First-principles data

Crystal; Method; Nearest-neighbour distance to Ti at the foot of the step [Å]; Absolute Hirshfeld spin magnetic moment at the base of the step [Bohr magnetons]
isolated Mg(ads) at step B (triangular microfacet) of Ti(0001); PBEsol; 2.83; 0.01